Computed values

2H-MoSe2 in #194, substitutional Bi on the Mo site
functional: HSE06
Bi–Se nearest-neighbour bond length for charge +1: 2.72 Å
displacement of Bi from the lattice site in charge state +1: 0.06 Å
Bi–Se nearest-neighbour bond length for charge 0: 2.70 Å
displacement of Bi from the lattice site in charge state 0: 0.18 Å
Bi–Se nearest-neighbour bond length for charge -1: 2.71 Å
displacement of Bi from the lattice site in charge state -1: 0.24 Å

hexagonal CdSe, substitutional Bi on the Se site
functional: r2SCAN+rVV10
Bi–Se nearest-neighbour bond length for charge +3: 2.81 Å
displacement of Bi from the lattice site in charge state +3: 2.29 Å
Bi–Cd nearest-neighbour bond length for charge +1: 2.85 Å
displacement of Bi from the lattice site in charge state +1: 0.04 Å